Computed values

Within DFT (PBEsol), Cd4BiTeSBr in I-4m2 is found to have a DOS near EF (about ±0.2 eV) of 0.327 states/eV per atom.
Within PET-MAD-S 1.6+D3(BJ) (machine-learned potential), Ca3AtI5 in R3 is found to have a formation enthalpy of -2.04 eV per atom.
La2AsTe in C2/m was studied in SCAN, where its DOS near EF (about ±0.4 eV) equals 0.419 states/eV per atom.
Co2ZnSn in Fm-3m (+2.4% equibiaxial strain in (110)) was studied in PET-OMat-S (machine-learned potential), where its lowest optical-branch frequency at the BZ center (negative for an imaginary mode) equals 144.9 cm-1.
In4PSb3 in R3m (-4.5% biaxial strain parallel to (0001), zero out-of-plane strain) was studied in r2SCAN meta-GGA, where its computed electronic band gap equals 0.00 eV.
Within Stillinger-Weber (force field), Zn2Hg2SeS2Te in Pm is found to have a Debye temperature (elastic) of 223.6 K.
Within WC, Zr4NiSn in I422 is found to have a DOS near EF (about ±0.2 eV) of 1.232 states/eV per atom.
Within r2SCAN meta-GGA, Al6PAs2Sb3 in P3m1 (+0.75% equibiaxial strain in (0001)) is found to have an out-of-plane strain normal to (0001) of -0.318 %.
Within r2SCAN meta-GGA, ZrTiPt2Si2 in P-4m2 is found to have a formation enthalpy of -1.09 eV per atom.
MgCuSe2 in Cm was studied in PET-OMat-S (machine-learned potential), where its bulk elastic modulus equals 53 GPa.
Y6MoO12 in R-3 (+3% strain along [11-20], no Poisson relaxation) was studied in DFT (PBEsol), where its lowest optical-branch frequency at the BZ center (negative for an imaginary mode) equals 91.20 cm-1, its ⟨ε∞⟩ equals 4.890 and its long-wavelength index of refraction (isotropic average) equals 2.211.
Within rSCAN, YScN2 in Pmmn is found to have a harmonic mean of the directional hole effective masses of 0.368 m_e.